Interstitial Nb in diamond cubic Si [Fd-3m] (charge +1, spin 1, about C3v symmetry, nucleus: Si with 4 Si at 2.34 to 2.46 Å and 1 Nb at 2.81 Å, 2.81 Å from the atom with the most spin, mean of 3 alike) was studied in PBEsol on HSE06 geometries (remark: sensitive to the k-mesh; the isotropic part lacks core polarization), where its isotropic ²⁹Si hyperfine coupling a equals 0.04 MHz and its axial ²⁹Si hyperfine coupling b (A∥ = a + 2b) equals -1.48 MHz.